{"formula": "tetragonal Al2 S1 Se2", "sg": "I41md", "case": "As substitutional on S (As(S)), on 1 of 6 sublattice sites", "xc": "optPBE-vdW", "substitutional energy [eV]": 2.41}
{"formula": "monoclinic Ag1 Ga1 Se3 Zn1", "sg": "Cm", "case": "(010)-oriented surface, thickness t = 8.0 Å", "xc": "PBEsol+D3(BJ)", "remark": "doubtful: it includes the strain energy of another functional's geometry", "surface energy σ [J m-2]": 0.63}